compound, system, method, remark, result
α-cristobalite SiO2(101) with 4.9 single silanols per nm², "reaction O-Si(SiCl3)Cl2* + OH → O-Si(SiCl3)Cl(OH)* + Cl (ligand's substitution by a radical; following O-H* + Si2Cl6 → O-Si(SiCl3)Cl2* + HCl; the grafted Si is bonded to one O of the surface; SiCl3 = trichlorosilyl), 1.63 nm² cell", transition-state theory on r2SCAN+rVV10, not checked against measurements; a barrierless path may exist, log10(r/s⁻¹) per free site from the gas at 1 Torr and 200 °C 4.7; log10(r/s⁻¹) per free site from the gas at 1 Torr and 300 °C 4.4; log10(r/s⁻¹) per free site from the gas at 1 Torr and 400 °C 4.1; lg(k/s⁻¹) for passage over the barrier from the adsorbed state at 100 °C 11.5; lg(k/s⁻¹) for passage over the barrier from the adsorbed state at 200 °C 11.6; lg(k/s⁻¹) for passage over the barrier from the adsorbed state at 300 °C 11.6
Ge(110):H (1 H per top Ge), "etch step (*Ge)(*GeH)2GeH + H2(g) → (*GeH)2GeH2 + *GeH (H2 breaking the Ge-Ge back bond), 1.36 nm² surface cell", transition-state theory on rev-vdW-DF2//r2SCAN+rVV10, r2SCAN+rVV10 missed its lab check on barriers, log10(r/s⁻¹) for barrier crossing per vacant site from the gas at 1 Torr and 25 °C -33.9; log10(r/s⁻¹) for barrier crossing per vacant site from the gas at 1 Torr and 250 °C -17.2; log10(r/s⁻¹) for barrier crossing per vacant site from the gas at 1 Torr and 600 °C -8.3